{"compound": "baddeleyite-type HfO₂", "system": "pair made of interstitial nitrogen and a tin-for-hafnium substitution, charge +2, spin 1/2, about C1 symmetry", "method": "r2SCAN on HSE06 geometries", "spin population summed over all Hf atoms [electrons]": 0.01, "spin population summed over all N atoms [electrons]": 0.65, "spin population summed over all O atoms [electrons]": 0.33, "spin population summed over all Sn atoms [electrons]": 0.01}